With DFT (r2SCAN), we obtain for a (010)-oriented surface of TiSnO<sub>4</sub> in Cmmm, orthorhombic (O-terminated, with TiSnO<sub>2</sub> beneath, from the bulk band edges) an electron affinity of 5.29 eV.